BEEF-vdW run on HfPt4Se9Te (P3m1), neutral antisite Te on the Se sublattice (TeSe) (site 4 of 9), simulation box of 45 atoms finished: DOS near EF (about ±0.4 eV) = 0.261 states/eV per atom
r²SCAN+SOC run on Ba2Rh (P42/mnm), (100) surface, 10.7 Å film finished: DOS near EF (about ±0.2 eV) = 0.899 states/eV per atom
HSE06+D3(BJ) run on Lu2PbCl2 (R-3m), 2D sheet, layer count 1 finished: theoretical direct gap Eg,dir = 1.102 eV
PET-MAD-S 1.6 (machine-learned potential) run on Ta4Nb5Rh (P4/mmm) finished: GH = 37.77 GPa, Hill Young's modulus EH = 103.9 GPa, C11 = 179.2 GPa, C12 = 134.9 GPa, C13 = 110.3 GPa, C33 = 182.4 GPa
GAM run on Ru2Co3Al5 (P4/mmm) finished: DOS near EF (about ±0.4 eV) = 0.605 states/eV per atom
HSE12s run on Sc2ZrNiAu2Al3, film, in (010) orientation,, thickness ≈ 12 Å, indexed as {10-10} in the underlying hexagonal cell finished: electron work function = 3.90 eV
DFT-PBEsol run on ordered Mg0.5Hg0.5Se (Cm) finished: ΔEf = -0.71 eV per atom
rMGGAC run on Cd6S5Se (R3), neutral interstitial S (S_i), simulation box of 24 atoms finished: theoretical widest DOS gap near the Fermi level EF = 1.904 eV, theoretical highest occupied to lowest unoccupied eigenvalue gap = 1.904 eV
DFT-PBEsol run on LiUO3 (R3c), Hg-on-Li substitution (HgLi), substitution level 1/8 finished: substitution energy E_sub = 4.17 eV
DFT (r2SCAN) run on Cs2SnCl2I2 (I4/mmm), neutral Sn-on-I antisite, 35-atom cell finished: largest displacement of a host atom = 0.191 Å
DFT (r2SCAN) run on Ti3Co2Cu, (110) film, about 8 Å thick (remark: doubtful) finished: net magnetic moment μ = 0.02 Bohr magnetons per atom
hybrid DFT (HSE06) run on SrScAs (P4/nmm), (100) surface, 6.4 Å film (remark: doubtful) finished: electron affinity χ = 2.91 eV